First-principles data

| Crystal | Case | Method | Remark | Energy of the pre-reaction complex relative to the gas-phase molecule and the bare glass [eV] |
|---|---|---|---|---|
| hydrogenated a-SiCN containing 39 atom % H (Si36N22C28H54 supercell) | reaction Si-CH3 + HF → Si-F + CH4 of one molecule with one Si-CH3 bond, one representative bond, d(Si–C) = 1.87 Å, attacked Si bound to 1 H + 3 C, leaving C to 3 H + 1 Si, angles to the bond at C = 105°, 113°, 114° | r²SCAN on r²SCAN+rVV10 geometries | not checked against measurements; the glass is a bond-switching model | -0.46 |
| fluorine-doped silicate glass (SiOF) with 7 at% F (Si36F8O68 supercell) | reaction Si-F + HF → Si-F + HF of one molecule with one Si-F bond, at one 1.58 Å bond picked for a low transition state, with the attacked Si bonded to F at 1.58, O at 1.60, O at 1.61 and O at 1.61 Å, and the leaving F to Si at 1.58 Å, the 1st of 2 such | PBE0-D3(BJ) on r²SCAN+rVV10 geometries | not checked against measurements; the glass is a bond-switching model | -0.33 |